At the DFT-HSE06 level, ordered Mg$_{0.5}$Zn$_{0.5}$Cu (space group Cmmm) (constrained to the MgPd$_2$Zn lattice) shows a computed band gap of 0.00 eV.

According to r2SCAN0+SOC, AlGa$_5$InSb$_7$ (space group R3m) has a computed band gap of 1.26 eV.

According to DFT-HSE06, CsAgSnCl6 (space group P312) has a computed band gap of 3.50 eV.

According to HLE17, ordered Mo$_{0.25}$W$_{0.75}$O$_3$ (space group Pm) (+0.8% equibiaxial strain in (001)) has a computed band gap of 1.30 eV.